VFeRhPt [Pmmm] | TM (remark: doubtful: it includes the strain energy of another functional's geometry) | formation energy per atom -0.39 eV per atom